1. Tl3OI (Pnma): hybrid DFT (HSE06) theoretical electronic band gap 1.49 eV